* vanadium digermanide in #180, (0001) surface, t_film = 6.6 Å: LDA (remark: doubtful: it includes the strain energy of another functional's geometry) surface energy σ 1.9 J/m2